DFT results

The band of the antisymmetric N-H stretch of NH2 bonded to Hf and Si (one mode per cell) at the reacting site after the step N-H* + HfCl4 → N-HfCl3* + HCl on (101) surface of α-cristobalite SiO2 with 4.9 NH2 groups per nm² (1.6 nm² cell) was studied in HSE06-D3(BJ) (remark: one of several forms of this termination; the product may have lower forms), where its average length of the stretching bonds equals 1.017 angstrom.